DFT results

Compound	Theory	Remark	Hopping rate per path in the easiest direction at 25 °C [s⁻¹]	Hopping rate per path in the easiest direction at 100 °C [s⁻¹]	Hopping rate per path in the easiest direction at 250 °C [s⁻¹]	Hopping rate per path in the easiest direction at 400 °C [s⁻¹]
single Ir adatom on 3% biaxially tensile-strained W(110)	transition-state theory on r2SCAN+rVV10	not checked against measurements	0.0017	1.5	3300	240000
Cu monomer on Mo(100)	transition-state theory on RPBE with PBEsol's prefactor	the same calculation in r2SCAN+rVV10 missed its lab check on barriers	780	70000	1.2e+07	2e+08